Simulation summary

transition-state theory on HSE06-D3(BJ)//r²SCAN+rVV10 predicts that the etch step (*O)SiF3 + CHF3(g) → *OCHF2 + SiF4(g) (CHF3 breaking the last Si-O back bond; once the site has reacted with 1 HF) on amorphous SiO<sub>2</sub> with a surface F coverage of 4.1 nm⁻² (at the Si that starts bonded to F at 1.56, F at 1.57, F at 1.57 and O at 1.61 Å, whose 1.61 Å bond breaks, 1.45 nm² cell) (remark: r2SCAN+rVV10 missed its lab check on barriers; one patch of a glass that a learned potential made; one site of one small amorphous model; the surface is metastable, as it has a lower form) has a log10 of the rate of crossing the barrier in s⁻¹ (from the gas at 1 Torr, per free site, 25 °C) of -42.5, a log10 of the rate of crossing the barrier in s⁻¹ (from the gas at 1 Torr, per free site, 250 °C) of -23.9, a log10 of the rate of crossing the barrier in s⁻¹ (from the gas at 1 Torr, per free site, 600 °C) of -13.9 and a log10 of the rate constant of crossing the barrier in s⁻¹ (from the adsorbed state, 25 °C) of -32.8.
transition-state theory on RPBE//r²SCAN+rVV10 gives the etch step (*Si)3Si(OH) + HBr(g) → (*Si)3SiBr + H2O(g) (HBr replacing OH) on OH-terminated Si(111) (one OH per top-layer Si) (1.15 nm² cell) (remark: r2SCAN+rVV10 missed its lab check on barriers; a higher saddle may lie on the way; the saddle covers only a later part of the step) a log10 of the rate of crossing the barrier in s⁻¹ (from the gas at 1 Torr, per free site, 25 °C) of -13.4, a log10 of the rate of crossing the barrier in s⁻¹ (from the gas at 1 Torr, per free site, 250 °C) of -7.1 and a log10 of the rate of crossing the barrier in s⁻¹ (from the gas at 1 Torr, per free site, 600 °C) of -3.7.